DFT results

Within GGA-PBEsol, tetragonal Zr3TiO8 (No. 115) is found to have a ρ_calc of 5.781 g cm⁻³, an average nearest-neighbor distance ⟨dNN⟩ of 2.031 Å, a lattice parameter a of 3.537 Å, a c lattice constant of 10.32 Å and an average nearest-neighbor distance at the 4-coordinate Ti site of 1.987 Å. Within r²SCAN, monoclinic Ge3TiO8 (No. 12) is found to have a ρ_calc of 5.655 g cm⁻³, an average nearest-neighbor distance ⟨dNN⟩ of 1.892 Å, a lattice parameter a of 8.915 Å, a b lattice parameter of 5.815 Å, a c lattice constant of 4.461 Å and a β (conventional cell) of 90.24 deg. spinel TiS2 ((001) biaxial strain, ε = +0.75%) was studied in GGA-PBE, where its ρ_calc equals 3.119 g cm⁻³, its average nearest-neighbor distance ⟨dNN⟩ equals 2.430 Å, its shortest center-to-vertex distance in the Ti coordination polyhedron equals 2.430 Å, its longest Ti–X distance (X = first-shell neighbor) equals 2.438 Å and its out-of-plane strain normal to (001) equals -0.650 %. Experiment gives unstrained TiS2 (C6, P-3m1) a density of 3.27 g/cm³. Within GGA-PBE, trigonal Cd2SeTe (No. 156) is found to have a ρ_calc of 5.413 g cm⁻³, an average nearest-neighbor distance ⟨dNN⟩ of 2.735 Å, a lattice parameter a of 4.536 Å, a c lattice constant of 7.426 Å and an average nearest-neighbor distance at the 4-coordinate Cd site of 2.782 Å.